Simulation summary

Compound	Space group	Case	Functional	Calculated smallest direct gap [eV]
As2 Ba1 Mg2 O8	R-3	4.5 GPa	DD-r²SCANH	7.637
Cu2B2S3Se	C2	+2% biaxial strain in the (001) plane	PBEsol+D3(BJ)	1.711